Simulation summary

Q: What does DFT (LDA) give for HfTi₃C₂Se₂ (space group P3m1, No. 156) (remark: doubtful: it includes the strain energy of another functional's geometry)?
A: The formation energy is -1.2 eV per atom.

Task: estimate the DFT (r2SCAN) result for TiNi₃SiGe (space group P6̄m2, No. 187).
Answer: formation energy -0.2 eV per atom

Task: estimate the DFT-PBEsol result for Pt₄Cu₃Al (space group I4/mmm, No. 139).
Answer: formation energy -0.4 eV per atom

Task: estimate the DFT (r2SCAN) result for Al₂LaSi₂ (space group P4/mmm, No. 123).
Answer: formation energy -0.4 eV per atom

When BaMoO3 (Pm-3m) is measured, the formation enthalpy is -1234 kJ/mol.
Task: estimate the hybrid DFT (HSE06) result for cubic BaMoO₃.
Answer: formation energy -2.3 eV per atom

Q: What does DFT (r2SCAN) give for Cu₂CdGeSe₂Te₂ (space group P1, No. 1) (P1 order with 50% unlike pairs)?
A: The formation energy is -0.2 eV per atom.

Q: What does PET-MAD-S 1.6 (machine-learned potential) give for HfZn₃Ga₃ (space group R3̄m, No. 166)?
A: The formation energy is -0.2 eV per atom.

Task: estimate the DFT-PBEsol result for Hf₂SnO (space group Cc, No. 9) (remark: doubtful: it relaxed to a cell whose proportions differ from the given one's by over 8%).
Answer: formation energy -1.4 eV per atom

Task: estimate the DFT (LDA) result for MgPbSn2Te4 (space group Imma) (Imma order with 46% unlike pairs) (remark: doubtful: it includes the strain energy of another functional's geometry).
Answer: formation energy -0.4 eV per atom

Task: estimate the r²SCAN+rVV10 result for Ta₆NiPt (space group Pm3̄, No. 200).
Answer: formation energy -0.3 eV per atom

Q: What does DFT (r2SCAN) give for MgRuGa (space group Cmcm, No. 63)?
A: The formation energy is -0.3 eV per atom.

Q: What does DFT (LDA) give for SrCaBi₄O₈ (space group Cm, No. 8) (remark: doubtful: it includes the strain energy of another functional's geometry)?
A: The formation energy is -1.9 eV per atom.

Task: estimate the hybrid DFT (HSE06) result for AgLi₂PSe₄ (space group I4̄2m, No. 121).
Answer: formation energy -0.7 eV per atom

Task: estimate the TM result for La2SbSe (space group Fd-3m) (remark: doubtful: it includes the strain energy of another functional's geometry).
Answer: formation energy -1.7 eV per atom

Q: What does SCAN+rVV10 give for RhCo₃C (space group Pm3̄m, No. 221) (remark: doubtful)?
A: The formation energy is 0.2 eV per atom.

Q: What does DFT (r2SCAN) give for Pt₃AgCu₄ (space group P2/m, No. 10) (remark: doubtful: it includes the strain energy of another functional's geometry)?
A: The formation energy is -0.1 eV per atom.